Calculated properties

Formula  Symmetry  System  Theory  Remark  Result
SiO2(101) (α-cristobalite, 4.9 Si–CH3 nm⁻²)  -  C atom (in C5H8O2; bonded to 3 H and C; one of 2 alike) of reacted acetylacetone (enol) (turned into C6H11O2 (with CH3 from the slab, on Si)), coverage 0.61 per nm²  PBEsol ΔSCF on r²SCAN+rVV10 geometries  its lab check passed, but had no case like this; other products may be lower  C 1s XPS peak position on a binding-energy scale zeroed at the adsorbate-free surface's vacuum level and calibrated with one measured line 289.45 eV
rutile SnO2  P42/mnm  F on O's site next to a vacancy of O, charge +1, atom: Sn with 4 O at 2.04 to 2.11 Å and 1 F at 2.27 Å, 1.9 Å from the defect  PBEsol ΔSCF on r²SCAN geometries  such values missed their lab check, which had only other elements  E_B(Sn 3d) − E_B(Sn 3d, perfect crystal) 0.14 eV
ZnInGaO4  R3m  Au on Ga's site, ordered model, neutral, 1e20 defects/cm³  r²SCAN + T-matrix and Boltzmann transport  this method missed its lab check; the real, disordered material conducts heat much less well  average phonon-defect scattering rate at 0.5 THz 0.041 ns⁻¹; average phonon-defect scattering rate at 1 THz 0.96 ns⁻¹; average phonon-defect scattering rate at 1.5 THz 42 ns⁻¹; average phonon-defect scattering rate at 2 THz 51 ns⁻¹; average phonon-defect scattering rate at 3 THz 60 ns⁻¹; average phonon-defect scattering rate at 4 THz 67 ns⁻¹
CH2CHCH2-precovered Mo(110) (2.7 CH2CHCH2 per nm²) with adsorbed COOH  -  1.12 nm² cell  rev-vdW-DF2  -  net adsorbate charge (Bader partitioning of the electron density) -1.10 e; work function shift upon adsorption -0.10 eV; largest harmonic frequency of the adsorbed species 3518 cm^-1
ferroelectric orthorhombic hafnium oxide  -  point defect Cr_{Hf}, with the pure elements as reservoirs  r²SCAN with HSE06 band edges  not checked against measurements  formation energy ΔE_f with the Fermi level at the center of the bandgap 5.07 eV; lowest-formation-energy charge state at midgap -1 e
reaction Ru(tmm)(CO)3* + O* → Ru(CH2C(CH)CH2)(CO)3* + OH* on Ru(0001)  -  tmm: trimethylenemethane  harmonic transition-state theory on r²SCAN+rVV10//rev-vdW-DF2  the same calculation in rev-vdW-DF2 missed its lab check on barriers  200 °C forward rate constant per site at unit coverages, log10(k/s⁻¹) -3.1; 300 °C forward rate constant per site at unit coverages, log10(k/s⁻¹) -0.3; 400 °C forward rate constant per site at unit coverages, log10(k/s⁻¹) 1.6
cubic copper  Fm-3m  Cu vacancy at the (111) coherent twin boundary  PBEsol on r²SCAN geometries  not checked against measurements  segregation energy at the site closest to the fault plane (negative = bound) 0.006 eV
one extra H2O molecule (intact or dissociated into two OH groups) in amorphous In-Ga-Zn-O (In:Ga:Zn = 2:1:3)  -  at a site beside a void where it rests at charge 0 as two hydroxyls, with O bonded to Zn at 2.16 Å, In at 2.19 Å, Zn at 2.29 Å, and O bonded to Zn at 2.02 Å, Zn at 2.16 Å, In at 2.16 Å  HSE06  a learned potential made the glass; not checked against measurements, and a related check on crystals missed; one site in one model  E_2OH − E_molecule -1.23 eV